{"compound": "wurtzite ZnO", "space_group": "P63mc", "system": "N on O's site next to Na on Zn's site, in its lowest form at each charge", "method": "r²SCAN", "remark": "not checked against measurements", "minimum eigenvalue of the elastic dipole tensor P(q = -1), electron chemical potential at the VBM (positive for a defect that expands the host) [eV]": 3.8, "intermediate principal double-force moment of the defect (elastic dipole, positive = expansive), charge -1, Fermi level at the top of the valence band [eV]": 6.1, "largest principal value of the elastic dipole tensor in charge state -1 with the Fermi level at the VBM (positive for lattice expansion) [eV]": 6.1}
{"compound": "the reaction Al(CH2CHCH2)I* → Al(CH2CHCH2)* + I* on Al-terminated NiAl(100)", "method": "rev-vdW-DF2", "remark": "this method missed its lab check", "forward barrier Ea,fwd, referenced to the adsorbed reactant [eV]": 0.03}
{"compound": "the aqueous cleavage of the Si-H bond of Si(OH)3-H by F⁻ with NH4⁺", "system": "3 further explicit waters, etchant at 1 mol/L, its parts already together, associative path", "method": "ωB97M-V/SMD//B3LYP-D4", "remark": "this method missed its lab check", "ΔG‡ at 25 °C (maximum rise in G from the reactants or any prior minimum) [kJ/mol]": 76.1, "common logarithm of the transition-state theory (TST) rate per bond per second with 1 molar pre-associated etchant at 25 °C": -0.5}
{"compound": "wurtzite aluminium nitride", "space_group": "P63mc", "system": "complex of a Zn substitutional on Al and a Ge substitutional on Al, charge -1, spin 1/2, about C1 symmetry, nucleus: Zn with 4 N at 2.01 to 2.06 Å, part of the defect, 3.24 Å from the atom with the most spin", "method": "DD-PBE0 on HSE06 geometries", "remark": "this charge is never the stable one; the isotropic part lacks core polarization", "⁶⁷Zn Fermi contact parameter a [MHz]": 0.23, "b(⁶⁷Zn) (hyperfine convention A∥ = a + 2b) [MHz]": 0.06}